First-principles data

Within r2SCAN+rVV10//rev-vdW-DF2, the dissociation of Mo(cyclo[CCHCHCHCHCH])* into Mo* and cyclo[CCHCHCHCHCH]* on the Si-terminated Mo3Si(110) surface (remark: this method puts whole depositions too far uphill) is found to have a ΔE of reaction with adsorbates at infinite separation of 1.64 eV.
Within RPBE//r2SCAN+rVV10, the reaction O(surface) + H2S(g) → S(surface) + H2O(g) on rearranged form of bare β-Ga2O3(010), after replacing 5.1 O per nm² by S (lateral cell area of 1.37 nm²) (remark: not checked against measurements) is found to have a mean energy change of the reaction on going from zero to this coverage of -0.89 eV and a mean ΔE_rxn from 2.9 nm⁻² up to this coverage of -0.52 eV.
Al3AuLa [I4mm, no. 107] (r2SCAN-relaxed structure) was studied in r2SCAN + SOC, where its average Fermi velocity equals 7.86 ×10⁵ m/s.
An O atom (bonded to 2 In, 1 Ga and 1 Zn; 3.73 Å from the defect) at interstitial H (charge +1; as a hydroxyl; nearest metals Ga at 2.3 Å, Zn at 2.5 Å, Zn at 2.6 Å, Ga at 2.6 Å and Zn at 2.8 Å) in InGaZnO4 quenched into the amorphous state at 270 K ps⁻¹ was studied in DFT (r2SCAN) (remark: not checked against measurements; a learned potential made the glass; includes a lasting rearrangement of the glass; without the cell's charged background, about 0.2 eV higher per unit of positive charge; with the core hole its sign may differ), where its initial-state O 1s binding energy relative to the average for oxygen in the defect-free film equals -0.15 eV and its initial-state O 1s core-level shift (CLS) from the same atom's binding energy in the pristine structure equals 0.02 eV.
SiH4 on clean monoclinic HfO2(001) (coverage 0.95 per nm², reacted: split into SiH3 (on Hf and O) and H (on Hf), 1 Si-H bond opened) was studied in HSE06-D3//r2SCAN+rVV10 (remark: not checked against measurements; the surface is metastable, as it has a lower form; other products may be lower), where its reactive chemisorption energy, gas-phase reference (negative = exothermic) equals -2.14 eV.
Within rev-vdW-DF2, CH2CH* dissociation into CH2* and CH* on Ru(0001) (remark: not checked against measurements) is found to have a ΔE of reaction with adsorbates at infinite separation of -0.38 eV.
A surface Ru atom (bonded to H, 6 Al and 4 Ru, and to Si of the adsorbate; 0.1 Å above the adsorbate-free surface's top heavy atom; one of 2 alike) beside reacted SiH2(NMe2)2 (split into C4H12N2Si (on Al and Ru) and 2 × H (on Ru)) on clean RuAl(110) slab (surface concentration Γ = 1.00 nm⁻²) was studied in RPBE ΔSCF on r2SCAN+rVV10 geometries (remark: its lab check passed, but had no case like this; its calibration, in a metal, may not carry over; other products may be lower), where its Ru 3d5/2 binding energy (referenced to the Fermi level, calibrated to one measured line) equals 278.93 eV.
Within B2GP-PLYP-D3(BJ)//ωB97X-D3(BJ), the gas-phase dissociative ionization e⁻ + AlMe2(NEt2) → AlMe2 + NEt2⁺ (rearranged) + 2 e⁻ (remark: not checked against measurements) is found to have an E_th (thermochemical, 0 K) of 9.11 eV.
Within ωB97M-V//ωB97X-D3(BJ), the protonolysis reaction BBr3(g) + HCOOH(g) → BBr2OCHO(g) + HBr(g) (remark: this method missed its lab check on activation energies) is found to have a ΔH‡(298 K) relative to separated reactants on the singlet surface of -14.7 kJ mol⁻¹.
Within rev-vdW-DF2, substitutional Sb at the Ru site 4.2 Å below the Ru/Si-terminated (110) surface of CsCl-type RuSi (remark: this method missed its lab check on pure metals) is found to have a formation energy of substitutional Sb at the Ru site relative to SbH3(g) − 3/2 H2(g) and Ru(s) of 3.97 eV.
Within r2SCAN with HSE06 band edges, substitutional cerium on the zirconium site (Ce_Zr) in m-zirconia (remark: such peaks were too low in GaN; not checked against measurements) is found to have a vertical emission energy for radiative hole capture by the -1 state of 2.95 eV.
Ru_2/Gr (adsorption only, no surface reaction) was studied in rev-vdW-DF2 (remark: the same calculation in r2SCAN+rVV10 missed its lab check), where its energy of the heaped or upright form less the flat-lying form equals 0.13 eV.
the gas-phase dissociative ionization e⁻ + Pt(CO)2(NCMe) → Pt(CO)2⁺ + MeCN + 2 e⁻ (NCMe: acetonitrile) was studied in ωB97M-V//ωB97X-D3(BJ) (remark: not checked against measurements; far from the other functionals), where its E_th (thermochemical, 0 K) equals 9.07 eV.
Within DFT (r2SCAN), a Ga atom (bonded to 4 O; 3.57 Å from the defect) at interstitial H (charge -1; as a hydroxyl; nearest metals Zn at 2.4 Å, Zn at 2.5 Å, In at 2.6 Å, In at 2.6 Å and In at 2.7 Å) in amorphous multicomponent oxide with In, Ga and Zn cations in a mole ratio of 2:1:3 (remark: such values missed their lab check; a learned potential made the glass; metals trap two of the electrons, and in HSE06 such forms are almost never as stable as charge +1; includes a lasting rearrangement of the glass; the sign means little, as η is near 1) is found to have a ⁷¹Ga quadrupole coupling constant (C_Q) of 16.5 MHz and a quadrupolar asymmetry of 0.98.
Within B3LYP-D4/C-PCM with no outer waters, aqueous-phase [RuO(H2O)5]2+ (octahedral, spin multiplicity 3) is found to have an oxygen–hydrogen bond length for the most positive hydrogen of 0.975 Å, a vibrational zero-point energy of 345.3 kJ mol⁻¹ and a coordination number of Ru of 6.
An inhibitor layer of benzoic acid (bound by PhCOOH → C7H5O2* + ½ H2) on clean tungsten (110) surface (inhibitor coverage 0.7 nm⁻² (molecules), 1.48 nm² cell) was studied in r2SCAN+rVV10, where its workfunction equals 4.52 eV.
SiBrCl2 on the Si-terminated C49-TiSi2(021) surface (a < c < b) was studied in RPBE//rev-vdW-DF2 (remark: the same calculation in rev-vdW-DF2 missed its lab check; some starts fell apart, so it may be short-lived), where its energy of formation from HCl(g), SiH4(g), HBr(g) and H2(g) equals -2.11 eV.
Within hybrid DFT (HSE06), a defect pair of substitutional boron on the silicon site and substitutional carbon on the oxygen site (B_Si–C_O) in α-quartz silica (charge -1, spin 1, about C1 symmetry, nucleus: O with 1 B at 1.47 Å and 1 Si at 1.57 Å, 2.5 Å from the atom with the most spin) is found to have a principal component of A(¹⁷O) with the smallest absolute value of -7.72 MHz, a ¹⁷O A-tensor eigenvalue of intermediate magnitude of -8.17 MHz, a ¹⁷O principal hyperfine coupling constant (largest in magnitude) of -14.2 MHz and a core correction A_1c to the ¹⁷O Fermi-contact hyperfine coupling of 1.57 MHz.
Within PBE0-D3(BJ)//ωB97X-D3(BJ), gaseous Mn(O2CH) (name: (formato)manganese) (remark: the quintet is spin-contaminated, so the true gap may differ much) is found to have an E_elec(S=2) − E_elec(S=3) of 0.74 eV.
the gas-phase dissociation HfCl3(NHtBu) → HfCl2(NHtBu) + Cl was studied in B2GP-PLYP-D3(BJ)//ωB97X-D3(BJ) (remark: not checked against measurements), where its bond dissociation energy D_0 equals 5.37 eV.
Within B3LYP-D4/C-PCM, the intermediate in the aqueous cleavage of the Si-O bond of SiH(SiH3)2-OH (a cluster model of silicon) by F⁻ (3 further explicit waters, etchant at 1 mol/L, associative path; at this point: adduct) is found to have a Si–O_LG distance (LG: leaving group) of 1.882 Å, a Si-F bond length (entering group) of 1.794 Å and an angle between the newly formed bond and the leaving-group bond of 175 deg.
Within PBEsol (partly with r2SCAN force constants) + T-matrix and Boltzmann transport, substitutional titanium on the gallium site (Ti_Ga) in zinc-blende gallium phosphide ([defect] = 1×10²⁰ cm⁻³, q = +1, ignoring scattering from mobile carriers) (remark: the same calculation in r2SCAN missed its lab check on dopants that give free carriers; the defect's scattering is probably a little low; from a small supercell, whose images affect the defect strongly) is found to have a mean inverse phonon lifetime at 0.5 THz from defect-induced force-constant changes alone of 0.034 ns⁻¹, a mean inverse phonon lifetime at 1 THz from defect-induced force-constant changes alone of 0.66 ns⁻¹, a mean inverse phonon lifetime at 1.5 THz from defect-induced force-constant changes alone of 4.7 ns⁻¹, a mean inverse phonon lifetime at 2 THz from defect-induced force-constant changes alone of 24 ns⁻¹ and a mean inverse phonon lifetime at 3 THz from defect-induced force-constant changes alone of 54 ns⁻¹.
Ba,Nb-codoped polar orthorhombic ZrO2 (Pca2₁) with 3.12% Ba and 6.25% Nb on the cation sites (no applied stress, one SQS realization with cell contents Zr29Nb2BaO64) was studied in r2SCAN+rVV10 (remark: not checked against measurements), where its Hill average of the bulk modulus, K_H equals 192 GPa and its Hill-averaged shear modulus equals 101 GPa.
Within DFT (r2SCAN), La,Ta-codoped polar orthorhombic Hf0.5Zr0.5O2 (Pca2₁) with 3.12% La and 3.12% Ta on the cation sites (fully relaxed, one Hf15Zr15LaTaO64 SQS, uniform shift-across (SA) switching path through Pbcm, O passing through the cation planes) (remark: the same calculation in r2SCAN+rVV10 missed its lab check; real films switch at far lower fields) is found to have a theoretical intrinsic coercivity from the steepest slope of the polarization-reversal path, forward of 16.7 MV/cm and an intrinsic coercive field from the maximum slope of the switching path, backward of 17.2 MV/cm.